Compound; System; Theory; Remark; Molecular adsorption energy (negative if bound) [eV]
amorphous SiO2 with 4.1 OH/nm²; "bis(ethylcyclopentadienyl)ruthenium adsorbed on a full inhibitor layer of CF3COOH (bound by CF3COOH + OH* → C2O2F3* + H2O; 3.4 per nm²), less one molecule per cell,, 1.45 nm² supercell"; r²SCAN+rVV10; "not checked against measurements; one patch of a glass that a learned potential made; the slab has a lower form"; -0.85